crystal	symmetry	functional	density [g/cm³]	energy above competing phases [meV/atom]	states at Fermi level [per eV per atom]
Pr3Cu4Si4	Immm, No. 71	r2SCAN meta-GGA	6.34	-11	0.38
HoMgIn	P-62m, No. 189	r2SCAN+rVV10	6.83	-91	0.13